| formula | symmetry | functional | remark | Rb$_2$GeClBr$_3$–Rb$_2$GeClI$_3$ mixing energy (Immm endmembers as reference) [meV per atom] |
|---|---|---|---|---|
| Rb$_2$GeClIBr$_2$ | Immm, no. 71 | r²SCAN | doubtful: the cell and its end members may not have kept one structure | 30.18 |